Computed values

URu3B2 (P6/mmm) by DFT (r2SCAN) → energy of formation -0.53 eV/atom
CaNi2Sb2 (P4/nmm) by DFT (r2SCAN) → resistivity times mean free path along worst axis 22.1 ×10⁻¹⁶ Ω m²
Sc6SeO12 (R-3) by DFT (r2SCAN) → mean Bader basin volume (Sc) 8.4 Å³, mean Bader basin volume (Se) 6.4 Å³, mean Bader basin volume (O) 12.6 Å³
EuAuIn (Pnma) by DFT (r2SCAN) → field gradient Vzz (Eu) 6.27 ×10²¹ V/m², field gradient's asymmetry (Eu) 0.07, quadrupole coupling size (Eu) 137 MHz, highest NQR line (Eu) 41.0 MHz, field gradient Vzz (In) 8.18 ×10²¹ V/m², field gradient's asymmetry (In) 0.60
Cu2ScInO4 (P-3m1) by DFT (r2SCAN) → shear modulus 44.1 GPa, Young's modulus 120 GPa, Poisson ratio 0.36, density 5.52 g/cm³, hydrostatic bulk modulus 138 GPa, universal anisotropy index 2.8
LZP (R-3c) by DFT (r2SCAN) → energy of formation -2.93 eV/atom
SmLuS3 (Cmcm) by DFT (r2SCAN) → mean Bader basin volume (Sm) 17.6 Å³, mean Bader basin volume (Lu) 13.5 Å³, mean Bader basin volume (S) 27.2 Å³
HfW2Mn9 (R-3m) by DFT (r2SCAN) → shear modulus 90.8 GPa, Young's modulus 211 GPa, Poisson ratio 0.16, density 10.5 g/cm³, hydrostatic bulk modulus 104 GPa, universal anisotropy index 0.01
CdS (P42/mnm) by r²SCAN+rVV10 → energy of formation -0.74 eV/atom; vs measured: CdS (greenockite, P63mc): formation enthalpy = -161.9 kJ/mol (298.15 K)
(NO2)RuF6 (Cmmm) by hybrid DFT (HSE06) → calculated band gap 3.85 eV
Ca4TlPbN2 (Amm2) by DFT (r2SCAN) → field gradient Vzz (Tl) 18.6 ×10²¹ V/m², field gradient's asymmetry (Tl) 0.37, field gradient Vzz (Pb) 36.1 ×10²¹ V/m², field gradient's asymmetry (Pb) 0.22
ScMgInGa (Pmmm) by DFT (r2SCAN) → field gradient Vzz (Ga) 6.69 ×10²¹ V/m², field gradient's asymmetry (Ga) 0.90, quadrupole coupling size (Ga) 27.7 MHz, highest NQR line (Ga) 15.6 MHz
C7H7I2N (Pbcn) by r²SCAN+rVV10 → quadrupole coupling size (I) 1776 MHz, highest NQR line (I) 531 MHz
CsLiZrBr6 (P-31c) by r²SCAN+rVV10 → electrons per atom (filled shells, Cs 5p) 6.0, band centre from the valence band top (filled shells, Cs 5p) -6.52 eV, electrons per atom (filled shells, Zr 4d) 2.5, electrons per atom (filled shells, Br 4p) 5.5, band centre from the valence band top (filled shells, Br 4p) -1.20 eV
Ca2Ru5Ga9 (I4/mmm), 99Ru Mössbauer effect by DFT (r2SCAN) → mean isomer shift against Ru metal -0.56 mm/s
TlGaSiO4 (P63) by DFT (r2SCAN) → hole mass (in the ab plane) 7.0 m_e, hole mass (along c) 3.6 m_e